Computed values

r2SCAN+U+rVV10 run on MoCrF7 (P-1) finished: formation energy = -2.84 eV/atom